DFT results

Ba vacancy at the 180° domain wall on (100) in tetragonal BaTiO3, film lattice parameters a and b pinned to SrTiO3, defect charge -2, on site (0, 0, 0) of the non-polar prototype cell, one defect in every 65 Å² of wall plane; PBEsol on r2SCAN+rVV10 geometries (remark: not checked against measurements; uncorrected for its images' field, which can attract the wall); binding energy to the wall (positive if they attract) 0.012 eV
lanthanum replacing hafnium paired with a vacancy of oxygen at the 180-degree domain wall on (110) in polar orthorhombic (Pca21) Hf0.5Zr0.5O2, tetragonal pattern inverted, polar layers in registry, alternating-layer cation order along c, q = +1, defect sites (0, 0, 0) and (0.25, -0.25, -0.25) in the nonpolar reference cell, 3-coordinate O site, 1 complex per 74 Å² of DW; PBEsol on r2SCAN+rVV10 geometries (remark: not checked against measurements; the defect changes its form as the wall passes; a layer can be half reversed, so the wall's places are only nominal; the wall slides freely from some places; the wall is held partway through a step, so it depends on the defects' spacing; uncorrected for its images' field, which can attract the wall); binding energy to the wall (positive if they attract) 0.627 eV
W substituting for Hf at the 180° domain wall on (100) in ferroelectric orthorhombic (Pca2_1) HfO2, tetragonal mode preserved across the wall, polar layers in registry, charge state +2, defect at (0, 0, 0) in the nonpolar parent cell, one defect per 51 Å² of wall; r2SCAN on r2SCAN+rVV10 geometries (remark: not checked against measurements; the fixed cell favours places midway through a step; uncorrected for its images' field, which can attract the wall); binding energy to the wall (positive if they attract) 0.110 eV
Gd substituting for Hf at the 180° domain wall on (110) in ferroelectric orthorhombic (Pca2_1) Hf0.5Zr0.5O2, reversed tetragonal distortion with in-register polar layers, layered cation order alternating along c, q = -1, site (0, 0, 0) of the nonpolar parent cell, 74 Å² of wall per defect; HSE06 on r2SCAN+rVV10 geometries (remark: not checked against measurements; uncorrected for its images' field, which can attract the wall); binding energy to the wall (positive if they attract) 0.053 eV; size of its energy difference between the two domains 0.000 eV
Si_Al–C_N complex at the 180° domain wall lying in the (11-20) plane of wurtzite AlN, IDB in the armchair configuration, complex in the 0 charge state occupying (0.333, 0.667, 0) and (0.333, 0.667, -0.5) of the nonpolar parent structure, one every 107 Å² of wall; PBEsol on r2SCAN+rVV10 geometries (remark: not checked against measurements); binding energy to the wall (positive if they attract) 0.039 eV; size of its energy difference between the two domains 0.701 eV